Crystal  Case  Theory  Remark  Acid ionization constant (pK_a) at 25 °C
the aqueous equilibrium [Zr(C2O4)(H2O)6]²⁺ ⇌ [Zr(C2O4)(OH)(H2O)4]⁺ + H2O + H⁺  ligand, in any protonation state: oxalate  r²SCAN-D4/SMD//B3LYP-D4 with 12 explicit outer waters  the same calculation in ωB97M-V/SMD missed its lab check; the method's mean absolute error on like measurements is 2.6 log units  -2.8
deprotonation of aqueous [V(NH3)(H2O)5]³⁺ to give [V(NH3)(OH)(H2O)4]²⁺ and H⁺  -  ωB97M-V/C-PCM//B3LYP-D4 with no outer waters and a literature proton hydration energy  the same calculation in ωB97M-V/SMD missed its lab check  -13.5
reaction [Bi(C2H5NO2)(OH)(H2O)3]²⁺ ⇌ [Bi(C2H4NO2)(OH)(H2O)3]⁺ + H⁺ in aqueous solution  ligand, in any protonation state: glycinate  LC-ωPBE-D3(BJ)/SMD//B3LYP-D4 with no outer waters and a literature proton hydration energy  the same calculation in ωB97M-V/SMD missed its lab check; the method's mean absolute error on like measurements is 4.1 log units  1.4